NbV₃Au₂ (space group Amm2) was studied in r²SCAN, where its mean separation ⟨d⟩ between vanadium and its 12 closest neighbors equals 2.799 Å.
VCrFe₁₀Pd₄ (space group Cmmm) was studied in GGA-PBEsol (remark: doubtful), where its mean separation ⟨d⟩ between vanadium and its 12 closest neighbors equals 2.518 Å.
V₂CrRh₅ (space group Amm2) was studied in r²SCAN (remark: not the ground state), where its mean separation ⟨d⟩ between vanadium and its 12 closest neighbors equals 2.668 Å.